| crystal | symmetry | system | method | remark | result |
|---|---|---|---|---|---|
| wurtzite AlN doped with 33.3% Yb on the cation sites | - | fully relaxed Al₃₂Yb₁₆N₄₈ supercell, one special quasi-random structure | r2SCAN+rVV10 | - | longitudinal acoustic velocity along c (open circuit) 6.67 km s⁻¹ |
| Nb2SnC MAX phase | P63/mmc | r2SCAN structure | r2SCAN + spin-orbit coupling | - | ρ₀λ product along a (constant mean free path approximation) 9.81 ×10⁻¹⁶ Ω m²; (ρ₀λ)_c, constant mean free path 18.9 ×10⁻¹⁶ Ω m²; ρλ (constant λ, from direction-averaged σ) 11.7 ×10⁻¹⁶ Ω m² |
| the reaction cyclo[CCCCHCH]* → CCHCHCC* on Al/Ir-terminated IrAl(110) | - | - | harmonic transition-state theory on optB88-vdW//rev-vdW-DF2 | the same calculation in rev-vdW-DF2 missed its lab check on barriers | log10(k_1/s⁻¹), forward step, T = 200 °C 5.3; log10(k_1/s⁻¹), forward step, T = 300 °C 6.7; log10(k_1/s⁻¹), forward step, T = 400 °C 7.8; log10(k_−1/s⁻¹), reverse step, T = 300 °C -2.2 |
| tetragonal (P42/nmc) HfO2 with Sc on 3.12% of the cation sites and Nb on 3.12% of the cation sites | - | stress-free, one quasi-random Hf30ScNbO64 cell | r2SCAN | not checked against measurements; the tetragonal cell has distorted in this method | calculated bandgap (counting any defect levels) 3.67 eV |